Compound	Space group	Method	Formation energy per atom [eV/atom]
GeBi2Sb2Te7	P3m1	rev-vdW-DF2	-0.2